DFT results

At the r2SCAN level, Ba2Pd3AgGa4 [P-4m2] shows a resistivity times mean free path along worst axis of 31.8 ×10⁻¹⁶ Ω m².

At the r2SCAN level, Ag₃F [P2₁/m, monoclinic] shows a resistivity times mean free path along worst axis of 40.1 ×10⁻¹⁶ Ω m².

According to r2SCAN, CuPdSe2 [Pmna] has a resistivity times mean free path along worst axis of 48.3 ×10⁻¹⁶ Ω m².

At the r2SCAN level, La₃Pt₂Al₄ [C2/m, monoclinic] shows a resistivity times mean free path along worst axis of 36.9 ×10⁻¹⁶ Ω m².

According to r2SCAN, MoCr₂MnAl₂ [P4mm, tetragonal] has a resistivity times mean free path along worst axis of 66.7 ×10⁻¹⁶ Ω m² and a spin polarisation of current of 52 %.

According to r2SCAN, LaSc₂MgPt₂ [P3̄m1, trigonal] has a resistivity times mean free path along worst axis of 18.5 ×10⁻¹⁶ Ω m².

At the r2SCAN level, Mg₄TiIn₅ [P4/mmm, tetragonal] shows a resistivity times mean free path along worst axis of 24.9 ×10⁻¹⁶ Ω m².

According to r2SCAN, La₂Pt₇Al₁₂ [P6̄, hexagonal] has a resistivity times mean free path along worst axis of 58.9 ×10⁻¹⁶ Ω m².

According to r2SCAN, Co₆NiRh [P6̄m2, hexagonal] has a resistivity times mean free path along worst axis of 10.9 ×10⁻¹⁶ Ω m² and a spin polarisation of current of 56 %.

According to r2SCAN, La2Rh5Zn2In [P4/mbm] has a resistivity times mean free path along worst axis of 29.6 ×10⁻¹⁶ Ω m².

According to r2SCAN, MgAl [I4₁/a, tetragonal] has a resistivity times mean free path along worst axis of 19.1 ×10⁻¹⁶ Ω m².

According to r2SCAN, Ti₃Zn₂In [P4/mmm, tetragonal] has a resistivity times mean free path along worst axis of 42.8 ×10⁻¹⁶ Ω m².

According to r2SCAN, Cu₅Ag₂ [C2/m, monoclinic] has a resistivity times mean free path along worst axis of 8.81 ×10⁻¹⁶ Ω m².

At the r2SCAN level, V₅W₇ [C2/m, monoclinic] shows a resistivity times mean free path along worst axis of 9.15 ×10⁻¹⁶ Ω m².

At the r2SCAN level, La₃Co₂Ga₂ [Immm, orthorhombic] shows a resistivity times mean free path along worst axis of 42.9 ×10⁻¹⁶ Ω m².

According to r2SCAN, Ti₃Mo₂Ir [Cmmm, orthorhombic] has a resistivity times mean free path along worst axis of 8.85 ×10⁻¹⁶ Ω m².

According to r2SCAN, Ti2CuZn3 [Fmmm] has a resistivity times mean free path along worst axis of 32.6 ×10⁻¹⁶ Ω m² and a spin polarisation of current of -43 %.

At the r2SCAN level, Hf6WZn5 [Cmmm] shows a resistivity times mean free path along worst axis of 30.0 ×10⁻¹⁶ Ω m².

According to r2SCAN, LaCu₅Zn₇ [Imm2, orthorhombic] has a resistivity times mean free path along worst axis of 15.0 ×10⁻¹⁶ Ω m².

At the r2SCAN level, ordered Mg₀.₂Zn₀.₈Pd [P4/mmm, tetragonal] shows a resistivity times mean free path along worst axis of 13.4 ×10⁻¹⁶ Ω m².

At the r2SCAN level, LaCu₂In₄ [Pnma, orthorhombic] shows a resistivity times mean free path along worst axis of 37.5 ×10⁻¹⁶ Ω m².

According to r2SCAN, GdMnGe [Pnma] has a resistivity times mean free path along worst axis of 181 ×10⁻¹⁶ Ω m².

At the r2SCAN level, ScFe₆Si₆ [P6/mmm, hexagonal] shows a resistivity times mean free path along worst axis of 37.5 ×10⁻¹⁶ Ω m².

At the r2SCAN level, LaYIn [I4mm] shows a resistivity times mean free path along worst axis of 114 ×10⁻¹⁶ Ω m².